Calculated properties

Task: estimate the optB88-vdW result for InGaSeTe in Cm, no. 8 (remark: doubtful: it includes the strain energy of another functional's geometry).
Answer: formation energy -0.3 eV per atom

Q: What does GFN1-xTB (tight binding) give for ordered Hf<sub>0.25</sub>Ti<sub>0.75</sub>O<sub>2</sub> in P2, no. 3 (under biaxial strain of +0.75% in the (001) plane)?
A: The energy relative to the unstrained cell is 0.666 meV/atom and the mean in-plane stress, positive in tension is 1.443 GPa.